- Ag2GaAl6 (C2/m, monoclinic), (100) slab, 4.2 Å slab: r²SCAN (remark: doubtful) electronic density of states near the Fermi level (within about 0.2 eV) 0.549 states/eV per atom
- CsSnGaF6 (P1, triclinic), neutral F interstitial, 27-atom simulation cell: r²SCAN (remark: doubtful: differences from other cells or methods may come from unequal k-meshes, smearings or other settings) largest atomic spin magnetic moment 0.450 μ_B
- lithium metatitanate (C2/c, monoclinic): GGA-PBEsol volume 8.5 Å^3/atom
- MgZrPdCu (F-43m, cubic), neutral Pd on the Mg site, 32-atom simulation cell: r²SCAN mean radial shift ⟨Δr⟩ of the defect's first neighbours (negative if inward) 0.060 Å, largest displacement of a host atom 0.095 Å